{"compound": "bixbyite yttrium oxide", "system": "H(i)-Hf(Y) associate, ground-state structure at each charge state q", "method": "HSE06", "remark": "the pair may not be bound; not checked against measurements", "ΔV_rel (q = +2, EF = EV) [Å^3]": -3.1, "ΔV_rel (q = +2, EF = EC) [Å^3]": 6.2, "biaxial strain coefficient of the defect formation energy ((001) plane, tensile positive), lowest value over all orientations, charge state +2, Fermi energy at the valence-band edge [meV/%]": 19, "maximum dE_f/dε over defect orientations for biaxial tensile strain in the (001) plane, q = +2, EF at the VBM [meV/%]": 46, "rate of change of the formation energy with uniaxial-stress tensile strain along [110], q = +2, Fermi energy at the valence band edge, lowest value over orientations [meV/%]": -9, "maximum strain derivative of the defect formation energy over orientations, uniaxial tension along [110], charge state +2, Fermi level at the VBM [meV/%]": 36}